When the (110) surface of Cu2Ga2TeSe3 (C2) (ending in Cu over Se, from the bulk band edges) is calculated with DFT-HSE06, the valence band maximum below the vacuum level is 5.32 eV.

When La2SiAt2 (P-3m1) is calculated with r2SCAN+rVV10, the exfoliation energy normalised by in-plane area is 13.8 meV/Å², the E_exfoliation is 48 meV atom⁻¹ and the exfoliation energy from a more stable stacking is 14.3 meV/Å².

We ran DFT-r2SCAN on the (100) surface of B20 CoSi (P213) (ending in CoSi over CoSi) and found that its isotropic part of the surface stress tensor (positive for tension) is 2.9 N/m.

We ran r2SCAN+rVV10 with HSE06 band edges on Se_i in Mg2In2Se5 (P-3m1) and found that its (2+/1+) defect level above the top of the valence band is 0.43 eV, its (2+/1+) defect level below the bottom of the conduction band is 1.02 eV, its (1+/0) defect level above the top of the valence band is 0.51 eV and its (1+/0) defect level below the bottom of the conduction band is 0.94 eV.

When V_Zn in Dy2ZnS4 (Pnma) is calculated with DFT-HSE06 (remark: further charges may be stable; 4f levels left out), the (4+/2+) defect level above the top of the valence band is 0.18 eV, the (4+/2+) defect level below the bottom of the conduction band is 3.14 eV, the (2+/0) defect level above the top of the valence band is 0.88 eV, the (2+/0) defect level below the bottom of the conduction band is 2.44 eV, the (0/2-) defect level above the top of the valence band is 0.97 eV and the (0/2-) defect level below the bottom of the conduction band is 2.35 eV.

When neutral V_Ba in BaNiF4 (barium nickel tetrafluoride) (Cmc2_1) (barium-rich environment) is calculated with r2SCAN+U, the ΔEf is 12.39 eV.

When a dilute Bi impurity in ZrCuSiAs (P4/nmm) is calculated with DFT-r2SCAN (remark: it replaces Si; with a chemical potential of 0.0 eV for the replaced atom), the heat of solution with respect to the pure elemental solute is 1.76 eV.

When Fe7Sb10O18Cl8 (P-1) is calculated with r2SCAN+U+rVV10, the exfoliation energy normalised by in-plane area is 19.7 meV/Å², the E_exfoliation is 47 meV atom⁻¹, the ionisation energy of the monolayer is 5.32 eV and the depth of the monolayer conduction band minimum below the vacuum level is 3.29 eV.

We ran r2SCAN+rVV10 on the ordered GeTe0.75Se0.25(11-20) surface (R3m) (outermost layer a half layer of Te, subsurface Ge, from the bulk band edges) and found that its valence band maximum below the vacuum level is 4.55 eV.

When Mg_Sb in rhombohedral diantimony tritelluride (R-3m) (optimal growth conditions for forming the defect) is calculated with r2SCAN+rVV10 with HSE06 band edges, the energy of defect formation with the Fermi level at the gap centre is -0.19 eV.

When the NaErSe2(0001) surface (R-3m) (outermost layer a half layer of Na, subsurface Se) is calculated with DFT-r2SCAN (remark: 4f levels left out), the isotropic part of the surface stress tensor (positive for tension) is -0.5 N/m.

We ran r2SCAN+rVV10 on the Ba5Sb3(10-11) surface (P6_3/mcm) (outermost layer a half layer of Ba, subsurface Sb, Ba, BaSb, Ba, Sb, 2 Ba and Sb, from the bulk band edges) and found that its CBM depth below vacuum is 2.62 eV.

We ran DFT-HSE06 on the Cu6Zn3As4S12(01-12) surface (R3) (outermost layer CuS, subsurface CuS and Zn, from the bulk band edges) and found that its CBM depth below vacuum is 3.91 eV.

We ran DD-RSH-CAM on S_O in Ga3O3(PO4) (R3m) (Wyckoff 9b, (x, y, z) = (0.21, 0.79, 0.77)) (remark: further charges may be stable) and found that its (4+/2+) defect level above the top of the valence band is 2.55 eV, its (4+/2+) defect level below the bottom of the conduction band is 4.88 eV, its (2+/0) defect level above the top of the valence band is 3.10 eV and its (2+/0) defect level below the bottom of the conduction band is 4.33 eV.

We ran DFT-r2SCAN on the (102) surface of PtSi3P2 (P1) (ending in Si over 2 Si, Si and Si and, on the other side, ending in SiP3 over P) and found that its surface energy averaged over both terminations is 1.33 J/m^2 and its average of the principal surface stresses (mean of both faces, tension positive) is 0.3 N/m.

We ran DFT-r2SCAN on the Pd5GaP(001) surface (P4/mmm) (outermost layer 2 Pd, subsurface P and, on the other side, outermost layer PdGa, subsurface 2 Pd) and found that its surface energy averaged over both terminations is 1.42 J/m^2 and its average of the principal surface stresses (mean of both faces, tension positive) is 1.8 N/m.

We ran DFT-HSE06 on F_Te in CuGaTeSe (Cc) and found that its (1+/1-) defect level above the top of the valence band is 0.79 eV and its (1+/1-) defect level below the bottom of the conduction band is 0.57 eV.

When the (101) surface of Hf2NiRuSb2 (I-42d) (ending in Ni over HfSb and Ni and, on the other side, ending in HfSb over Ru, HfSb and Ru) is calculated with DFT-r2SCAN, the surface energy averaged over both terminations is 1.94 J/m^2 and the average of the principal surface stresses (mean of both faces, tension positive) is 1.4 N/m.

When the C12H8FeN10(100) surface (C2/m) (outermost layer H, subsurface H, C, C, CH, N and C) is calculated with r2SCAN+rVV10, the surface energy σ is 0.16 J/m^2.

We ran r2SCAN with HSE06 band edges on Cd on As's site in chalcopyrite CdSiAs2 (I-42d) and found that its (1+/0) defect level above the top of the valence band is 0.91 eV, its (1+/0) defect level below the bottom of the conduction band is 0.52 eV, its (0/1-) defect level above the top of the valence band is 1.08 eV and its (0/1-) defect level below the bottom of the conduction band is 0.35 eV.

We ran DFT-r2SCAN on the Sc4BS3(110) surface (Cmmm) (outermost layer a half layer of S, subsurface 2 Sc) and found that its surface energy σ is 1.43 J/m^2.

When the (100) surface of SmCo2In (Pmma) (ending in half a plane of Co over SmCoIn) is calculated with DFT-r2SCAN, the E_vac − EF is 3.80 eV.

We ran r2SCAN with HSE06 band edges on Zr_La in BaLa2ZnO5 (I4/mcm) (remark: further charges may be stable) and found that its (1+/0) defect level above the top of the valence band is 3.95 eV and its (1+/0) defect level below the bottom of the conduction band is 0.71 eV.

When the Cu3GaAl2Se6(001) surface (C2) (outermost layer CuAlSe2, subsurface CuGaSe2, CuAlSe2 and CuAlSe2, from the bulk band edges) is calculated with DFT-r2SCAN, the CBM depth below vacuum is 4.11 eV.

When V_O in CaAg2O4 (I4_1/a) is calculated with r2SCAN with HSE06 band edges, the PL FWHM (300 K, hole capture, initial charge 0) is 0.25 eV.

We ran DFT-r2SCAN on a dilute P impurity in CaIr3Si7 (R-3c) (remark: it replaces Si) and found that its heat of solution ΔH_sol at the solubility limit is 0.82 eV and its volume change ΔV is -0.4 Å³ per solute atom.

When Cr_Mg in MgCrO4 (magnesium chromate(VI)) (Cmcm) is calculated with r2SCAN with HSE06 band edges, the (2+/1+) defect level above the top of the valence band is 0.55 eV, the (2+/1+) defect level below the bottom of the conduction band is 3.24 eV, the (1+/0) defect level above the top of the valence band is 2.92 eV and the (1+/0) defect level below the bottom of the conduction band is 0.87 eV.

When F_Te in AgZn2InTe4 (I-42m) is calculated with r2SCAN+rVV10 with HSE06 band edges, the PL FWHM (300 K, hole capture, initial charge 0) is 0.43 eV.

We ran r2SCAN+rVV10 on the Cs3Nb2Br9(0001) surface (P6_3/mmc) (outermost layer Cs, subsurface 3 Br) and found that its magnetic moment within the atomic spheres of the uppermost Nb atoms is 0.59 Bohr magnetons.

We ran DFT-HSE06 on In_i in ordered In0.75Al0.25Sb (P-43m) (remark: further charges may be stable) and found that its (1+/0) defect level above the top of the valence band is 0.84 eV and its (1+/0) defect level below the bottom of the conduction band is 0.00 eV.

We ran r2SCAN with HSE06 band edges on Br_S in Li4P2S6 (lithium hexathiohypodiphosphate) (P-3m1) (Wyckoff 6i, x = 0.23, y = 0.77, z = 0.24, growth conditions giving the defect its lowest formation energy) and found that its ΔEf(q = +1) with the Fermi energy at the VBM is -0.24 eV, its ΔEf(q = 0) with the Fermi energy at the VBM is 1.69 eV and its ΔEf(q = -1) with the Fermi energy at the VBM is 4.02 eV.

When the (110) surface of Ba4P2O (Cmce) (ending in half a plane of O over P) is calculated with r2SCAN+rVV10, the calculated surface electronic gap is 1.20 eV.